DFT results

Sc2NiS in Cmcm by r2SCAN → states at the Fermi level 0.79 per eV per atom
Ba2Ag4Zn3Ga in P-4m2 by r2SCAN → states at the Fermi level 0.48 per eV per atom